DFT results

Calculations on the 99Ru Mössbauer spectrum of Zr2Ru5AlB2 in P4/mbm with DFT-r2SCAN yield an average isomer shift relative to Ru metal of -0.21 mm/s. With DFT-r2SCAN, we obtain for the 99Ru Mössbauer spectrum of Ta6NbRu5 in Immm an average isomer shift relative to Ru metal of -0.01 mm/s. With DFT-r2SCAN, we obtain for the 99Ru Mössbauer spectrum of Sc3Ru4In in R-3m an average isomer shift relative to Ru metal of -0.32 mm/s. With DFT-r2SCAN, we obtain for the 99Ru Mössbauer spectrum of WMn8Ru3 in P3m1 an average isomer shift relative to Ru metal of -0.18 mm/s. Calculations on the 99Ru Mössbauer spectrum of V3Ru3Rh2 in Pmmm with DFT-r2SCAN yield an average isomer shift relative to Ru metal of 0.08 mm/s. With DFT-r2SCAN, we obtain for the 99Ru Mössbauer spectrum of Ta5NbRu6 in Immm an average isomer shift relative to Ru metal of 0.01 mm/s. With DFT-r2SCAN, we obtain for the 99Ru Mössbauer spectrum of Sc6Ru5Al in Immm an average isomer shift relative to Ru metal of -0.10 mm/s. With DFT-r2SCAN, we obtain for the 99Ru Mössbauer spectrum of TaNb2Ru3 in Pmma an average isomer shift relative to Ru metal of 0.01 mm/s. With DFT-r2SCAN, we obtain for the 99Ru Mössbauer spectrum of ScTa3Ru4 in Pmmm an average isomer shift relative to Ru metal of -0.05 mm/s. Calculations on the 99Ru Mössbauer spectrum of Ta2Ru3Si2 in R3m with DFT-r2SCAN yield an average isomer shift relative to Ru metal of -0.22 mm/s. Calculations on the 99Ru Mössbauer spectrum of HfTiRu in Amm2 with DFT-r2SCAN yield an average isomer shift relative to Ru metal of 0.01 mm/s. Calculations on the 99Ru Mössbauer spectrum of La2Ru5B4 in Fmmm with DFT-r2SCAN yield an average isomer shift relative to Ru metal of -0.13 mm/s. Calculations on the 99Ru Mössbauer spectrum of MnRu3 in Pmmn with DFT-r2SCAN yield an average isomer shift relative to Ru metal of 0.03 mm/s. Calculations on the 99Ru Mössbauer spectrum of La2Ru4Ge3P in P4mm with DFT-r2SCAN yield an average isomer shift relative to Ru metal of -0.45 mm/s. With DFT-r2SCAN, we obtain for the 99Ru Mössbauer spectrum of HfRu4Ga3 in Pmmm an average isomer shift relative to Ru metal of -0.49 mm/s. With DFT-r2SCAN, we obtain for the 99Ru Mössbauer spectrum of La2Ru7B8 in P42/m an average isomer shift relative to Ru metal of -0.23 mm/s. Calculations on the 99Ru Mössbauer spectrum of Zr4FeRu3 in P4/mmm with DFT-r2SCAN yield an average isomer shift relative to Ru metal of -0.03 mm/s. With DFT-r2SCAN, we obtain for the 99Ru Mössbauer spectrum of Ti5Ru6In in Immm an average isomer shift relative to Ru metal of -0.12 mm/s. Calculations on the 99Ru Mössbauer spectrum of Sr4La2MgRu2O12 in P4/nmm with DFT-r2SCAN yield an average isomer shift relative to Ru metal of -0.28 mm/s. Calculations on the 99Ru Mössbauer spectrum of NiRu2Ir3 in P21/m with DFT-r2SCAN yield an average isomer shift relative to Ru metal of -0.09 mm/s. With DFT-r2SCAN, we obtain for the 99Ru Mössbauer spectrum of Y3Ru2 in P63/m an average isomer shift relative to Ru metal of 0.29 mm/s. Calculations on the 99Ru Mössbauer spectrum of Y2VRu3 in Cmmm with DFT-r2SCAN yield an average isomer shift relative to Ru metal of -0.10 mm/s. With DFT-r2SCAN, we obtain for the 99Ru Mössbauer spectrum of Y2Ru3Si5 in Ibam an average isomer shift relative to Ru metal of -0.27 mm/s. With DFT-r2SCAN, we obtain for the 99Ru Mössbauer spectrum of Cr9Ru4 in R-3m an average isomer shift relative to Ru metal of 0.05 mm/s. With DFT-r2SCAN, we obtain for the 99Ru Mössbauer spectrum of Nb5MnRu10B4 in P4/m an average isomer shift relative to Ru metal of -0.11 mm/s. With DFT-r2SCAN, we obtain for the 99Ru Mössbauer spectrum of Sr2Ru7B8 in P42/m an average isomer shift relative to Ru metal of -0.24 mm/s. With DFT-r2SCAN, we obtain for the 99Ru Mössbauer spectrum of Sc3Ru5Si2 in P4/mbm an average isomer shift relative to Ru metal of -0.29 mm/s. With DFT-r2SCAN, we obtain for the 99Ru Mössbauer spectrum of Ta2CrRu5B2 in P4/mbm an average isomer shift relative to Ru metal of -0.10 mm/s. Calculations on the 99Ru Mössbauer spectrum of ScRu2B3 in Cmcm with DFT-r2SCAN yield an average isomer shift relative to Ru metal of -0.26 mm/s. With DFT-r2SCAN, we obtain for the 99Ru Mössbauer spectrum of Ru3Rh in Pmmn an average isomer shift relative to Ru metal of -0.01 mm/s. Calculations on the 99Ru Mössbauer spectrum of V3Ru7 in Immm with DFT-r2SCAN yield an average isomer shift relative to Ru metal of 0.05 mm/s. With DFT-r2SCAN, we obtain for the 99Ru Mössbauer spectrum of Sc2Ru5B2Sb in P4/mbm an average isomer shift relative to Ru metal of -0.32 mm/s.